Simulation summary

MACE-MPA-0 (machine-learned potential) run on ordered Ta0.1875Nb0.8125 (space group Amm2), tungsten-for-tantalum substitution (W_{Ta}) (next to 6 Nb and 2 Ta), 1 out of 6 finished: substitution energy E_sub = -0.16 eV
r²SCAN run on Hf5ZrC6 (space group P-3m1), neutral hafnium-site vacancy (V_{Hf}) (site 1 of 3), calculated in a cell of 36 atoms finished: average nearest-neighbor outward relaxation at the defect site = 0.130 angstrom, maximum displacement of a host atom from its unrelaxed position = 0.137 angstrom
HSE run on ScZrCu4Ga2(11-20) surface (space group P-6m2), film thickness 4.2 Å finished: workfunction = 4.08 eV
r2SCAN+SOC run on HfCuGe2 (space group P4/nmm), (101) surface, 3.5 Å film finished: electronic DOS in a window of about ±0.2 eV centered on the Fermi energy = 0.513 states/eV per atom
r2SCAN+D3(BJ) run on LaCu2Bi2S2O4 (space group I4/mmm), neutral antisite copper on the sulfur sublattice (Cu_{S}), calculated in a cell of 33 atoms finished: average nearest-neighbor outward relaxation at the defect site = 0.093 angstrom, maximum displacement of a host atom from its unrelaxed position = 0.106 angstrom
optB88-vdW run on V5S8 (space group C2/m), In substituting for V (site 3 of 3), 1 in 10 (remark: doubtful: the cells may be in different spin or electronic states, so their differences needn't come from the stated change) finished: electronic DOS in a window of about ±0.4 eV centered on the Fermi energy = 0.628 states/eV per atom
GGA-PBEsol run on trirutile MgBi2O6, gold-for-magnesium substitution (Au_{Mg}), 1 out of 4 (remark: doubtful) finished: substitution energy E_sub = 6.30 eV
HSE12 run on Fe5Pt2Pd2Ni(110) surface (space group P4mm), film thickness 5.6 Å (remark: doubtful) finished: spin polarization near the Fermi level = -1.19 %